| crystal | system | method | remark | log10 of the Mo(110)/AlN uptake rate ratio at 250 °C | log10 of the Mo(110)/AlN uptake rate ratio at 400 °C | log10 of the Mo(110)/AlN uptake rate ratio at 550 °C |
|---|---|---|---|---|---|---|
| Mo(110) (bare) vs. AlN(0001) (top Al atoms: 75% NH$_2$, 25% NH$_3$) | initial uptake of MoCl5 after the inhibitor bis(dimethylamino)dimethylsilane (100 Pa; a full layer wherever it stays), precursor at 10 Pa | transition-state theory on rev-vdW-DF2//r2SCAN+rVV10 (no better than guessing on published processes) | this method missed its lab check on sticking probabilities; first steps on ideal surfaces, not a film's selectivity; this approach missed its lab check on selectivity; uptake on AlN may be too low; uptake on Mo(110) is rough | 4.6 | 4.7 | 4.7 |